Simulation summary

Crystal & System & Theory & Remark & Solute binding energy at the most stable site relative to a substitutional site in bulk Ru, negative if bound [eV] \\
\hline
Ta at the (11-21)[1-100] symmetric tilt grain boundary in hcp Ru & one solute atom per 0.84 nm² & r²SCAN & this method missed its lab check & -0.34 \\